First-principles data

| crystal | space group | functional | remark | formation energy from the elements [eV per atom] |
|---|---|---|---|---|
| CdSiSbAs | No. 24 | r²SCAN | - | -0.1 |
| Mg$_3$Cd$_2$Zn$_3$O$_8$ | No. 8 | WC | doubtful: it includes the strain energy of another functional's geometry | -1.8 |